DFT results

OsGe in P2_13, cubic by MACE-MPA-0 (machine-learned potential) => formation energy from the elements 0.07 eV per atom
NbSe in P4/nmm, tetragonal by PBEsol => formation energy from the elements -0.62 eV per atom
FeIr2 in P21/m by PET-OMat-S (machine-learned potential) => formation energy from the elements -0.05 eV per atom
RbInBiH in P3m1 by r2SCAN+rVV10 => formation energy from the elements -0.33 eV per atom
Sc8Si4TeSe3 in R-3m, rhombohedral by PBEsol => formation energy from the elements -1.15 eV per atom
TiCuAu in P6/mmm, hexagonal by PBEsol => formation energy from the elements -0.20 eV per atom
La3RuSn in Pm-3m, cubic by optPBE-vdW => formation energy from the elements -0.48 eV per atom
LaZnNb2O7Cl in P4/mmm, tetragonal by r2SCAN => formation energy from the elements -2.87 eV per atom
Sn3Ge7 in I-4m2 by OFR2 (remark: doubtful: it includes the strain energy of another functional's geometry) => formation energy from the elements 0.06 eV per atom
NbTe2 in P6_3/mmc, hexagonal by r2SCAN (remark: doubtful: it includes the strain energy of another functional's geometry) => formation energy from the elements -0.52 eV per atom
PdNi2AgIn2 in Cmmm, orthorhombic by HSE06 (remark: doubtful: it includes the strain energy of another functional's geometry) => formation energy from the elements -0.11 eV per atom
Li4CdP2 in R-3m, rhombohedral by PBEsol => formation energy from the elements -0.51 eV per atom